| compound | system | functional | remark | result |
|---|---|---|---|---|
| amorphous In-Zn oxide (In:Zn = 1:5) | Zn atom (bonded to 4 O at 1.99 to 2.11 Å), defect-free, quenched sample 5 | r2SCAN meta-GGA | such values missed their lab check; a learned potential made the glass | quadrupole coupling C_Q of ⁶⁷Zn 34.0 MHz; field-gradient asymmetry η 0.32 |
| bare W(110) surface | band of the W-C stretch of CH bonded to two C and W (mixed with the skeletal bend at CH bonded to two C and two W; skeletal bend at CH bonded to two C and W; the lower in wavenumber of 2 such; one mode per cell) at the reacting site after the step aniline → NHPh* + H* (aniline dissociates at a bond to H), cell covering 1.1 square nanometres | rev-vdW-DF2 | such values missed their lab check in r2SCAN+rVV10; the product may have lower forms | harmonic wavenumber 464 cm-1 |
| HCOOH* → COOH* + H* on Mo(110) precovered with 6.2 O/nm² | 1.12 nm² of surface per periodic cell | harmonic transition-state theory on rev-vdW-DF2 | this method missed its lab check on clean surfaces' barriers; the barrier may be too high, as the path starts above the reactants' lowest state; the layer rearranges into a higher form than its reference, and a lower one may exist | log10 of the forward rate constant in s⁻¹ (200 °C) 9.6; log10 of the forward rate constant in s⁻¹ (300 °C) 10.3; log10 of the forward rate constant in s⁻¹ (400 °C) 10.8 |
| H-covered Ge(001)-2×1 | reaction H* + H* → H2(g) (recombinative desorption) at facing atoms of two dimer rows (Ge-H and Ge-H), 2.56 nm² cell | transition-state theory on RPBE//r2SCAN+rVV10 | r2SCAN+rVV10 missed its lab check on barriers | log10 of the rate constant of crossing the barrier in s⁻¹ (300 °C) -1.1; log10 of the rate constant of crossing the barrier in s⁻¹ (400 °C) 1.1; log10 of the rate constant of crossing the barrier in s⁻¹ (500 °C) 2.7 |
| a-Si3N4 surface at coverages of 4.3 nm⁻² for NH2 and 4.3 nm⁻² for NH | etch step (*N)2(*NH)Si(OH) + H2O(g) → (*N)2Si(OH)2···*NH2 (H2O adding across the Si-N back bond (to *NH)), at the Si initially bonded to O (1.64 Å) and three N (1.71, 1.79 and 1.86 Å), 1.16 nm² cell | RPBE//r2SCAN+rVV10 | not checked against measurements; one patch of a glass that a learned potential made; one site of one small amorphous model; the surface is metastable, as it has a lower form | adsorption energy before reaction (negative if bound) -0.24 eV |
| gaseous NiO | name: nickel monoxide | G0W0@ωB97X-D3(BJ)//ωB97X-D3(BJ) | not checked against measurements | binding energy of occupied level 1 (counted from the highest, with levels of like energy grouped) 8.8 eV; binding energy of occupied level 2 (counted from the highest, with levels of like energy grouped) 9.7 eV; binding energy of occupied level 3 (counted from the highest, with levels of like energy grouped) 9.9 eV; binding energy of occupied level 4 (counted from the highest, with levels of like energy grouped) 10.3 eV; binding energy of occupied level 5 (counted from the highest, with levels of like energy grouped) 10.5 eV; binding energy of occupied level 6 (counted from the highest, with levels of like energy grouped) 11.0 eV |
| sapphire (Al2O3) | vacancy–N defect pair (Va(O)–N(O)), C1 geometry, q = 0 | RPBE at r2SCAN's lattice | - | mean distance from N to 4 Al neighbours (for the defect's N) 1.862 Å |
| bare Ru(0001) surface | band of the Ru-F stretch of F bonded to Ru and W (mixed with the skeletal bend at W bonded to five F and three Ru; one mode per cell) at the reacting site before the step WF5* → WF4* + F* (earlier: WF6 dissociates at its bond to F), cell covering 1.0 square nanometres | rev-vdW-DF2 | not checked against measurements | infrared intensity (per cell, field normal to the surface) 13 km/mol |
| amorphous In-Zn oxide (In:Zn = 2:1) | H atom (neighbours Zn at 1.73 Å (which has 3 O), In at 2.11 Å (6 O), In at 2.24 Å (4 O); nearest O at 2.51 and 2.61 Å) at interstitial H (charge -1; as H on metal; nearest metals Zn at 1.7 Å, In at 2.1 Å, In at 2.2 Å, In at 3.0 Å and In at 3.0 Å) | HSE06 on r2SCAN geometries | such values missed their lab check, which had only other elements; a learned potential made the glass; usually not the lowest form at this charge | quadrupole coupling C_Q of ²H 0.029 MHz; field-gradient asymmetry η 0.74 |
| gaseous Nb(NH2)5 | name: pentaamidoniobium | CCSD(T)//ωB97X-D3(BJ) | not checked against measurements; spin-contaminated | vertical ionization energy 8.46 eV |
| bare NiO(100) | ligand transfer O* + SOCl2 → O-SOCl* + Cl*, which hands Cl to a top Ni atom (originally bonded to 5 O), 1.38 nm² cell | r2SCAN+rVV10 | the saddle covers only a later part of the step; the saddle may be that of another motion | Bader charge of the reacting Ni atom at the transition state 1.24 e; Bader charge of the reacting O atom at the transition state -1.34 e; Bader charge of the reacting S atom at the transition state 2.20 e; Bader charge of the reacting Cl atom at the transition state -0.67 e |
| the reaction HCOOH* → HCO* + OH* on Rh(211) precovered with 1.7 acac per nm² | 1.78 nm² cell, acac: acetylacetonate | harmonic transition-state theory on optB88-vdW//rev-vdW-DF2 | the same calculation in rev-vdW-DF2 missed its lab check on clean surfaces' barriers | log10 of the forward rate constant in s⁻¹ (200 °C) 7.2; log10 of the forward rate constant in s⁻¹ (300 °C) 8.0; log10 of the forward rate constant in s⁻¹ (400 °C) 8.6; log10 of the backward rate constant in s⁻¹ (300 °C, per site at unit coverages) 3.0 |
| a-InZnO (In:Zn = 5:1) | O atom (bonded to 3 In and 1 Zn; 2.85 Å from the defect) at interstitial H (charge -1; as a hydroxyl; nearest metals In at 2.4 Å, Zn at 2.5 Å, In at 2.7 Å, In at 2.9 Å and In at 2.9 Å) | HSE06 on r2SCAN geometries | such values missed their lab check; a learned potential made the glass; it may ionize in a larger cell; metals trap two of the electrons, and in HSE06 such forms are almost never as stable as charge +1 | quadrupole coupling C_Q of ¹⁷O 2.95 MHz |
| a-InGaZnO4 cooled at a rate of 3 × 10¹² K/s | O atom (of a hydroxyl; neighbours Ga at 1.94 Å (which has 5 O), In at 2.29 Å (6 O), In at 2.62 Å (6 O); H at 0.972 Å; 0.97 Å from the defect) at interstitial H (charge +1; as a hydroxyl; nearest metals Ga at 2.5 Å, In at 2.7 Å, Ga at 2.9 Å, In at 3.1 Å and Zn at 3.1 Å) | LAK ΔSCF on r2SCAN geometries | a learned potential made the glass; without the cell's charged background, about 0.2 eV higher per unit of positive charge | core-level O 1s binding-energy shift (relative to its element's mean in the defect-free film) 1.52 eV |
| H2O2 on an aminated monoclinic HfO2(001) slab with 3.8 bridging NH2 and 3.8 bridging OH per nm² | molecular adsorption, coverage 0.95 nm⁻² | r2SCAN+rVV10 | the surface is metastable, as it has a lower form | deformation energy of the surface 0.16 eV; deformation energy of the adsorbate 0.09 eV; interaction energy of the deformed adsorbate and surface -1.36 eV; nonlocal dispersion term of the adsorption energy -0.23 eV; zero-point energy change on adsorption 0.07 eV; highest harmonic wavenumber of the adsorbate 3548 cm-1 |
| a-InGaO (In:Ga = 1:2) | Ga atom (bonded to 5 O; 2.33 Å from the defect) at an O vacancy with one H 4.3 Å away (charge +1; as H on metal; the missing O was bonded to 1 In and 2 Ga; the metals nearest to the vacant site are Ga at 1.9 Å, In at 2.0 Å, Ga at 2.3 Å, In at 2.9 Å and Ga at 3.5 Å) | LAK on r2SCAN geometries | such values missed their lab check; a learned potential made the glass | quadrupole coupling C_Q of ⁷¹Ga 9.8 MHz |